First-principles data

| compound | space group | theory | result |
|---|---|---|---|
| rhombohedral SnIn6Cu3TlSe13 | R3 | r²SCAN+rVV10 | volume 27.0 Å³/atom |
| cubic Fe4AlSi3 (iron aluminum silicide) | Im-3m | r2SCAN meta-GGA | density 6.70 g/cm³; energy above competing phases 7 meV/atom; cohesive energy 4.82 eV/atom; states at Fermi level 0.28 per eV per atom |